Calculated properties

Crystal	Case	Functional	WGP extinction ratio at 223 nm [dB]	WGP transmission T (λ = 223 nm) [%]
infinite-layer CaCuO$_{2}$	gap: HSE06, wavelength: 223, period: 100, width: 30, height: 150	Meep, on r2SCAN with the gap of HSE06	11.3	51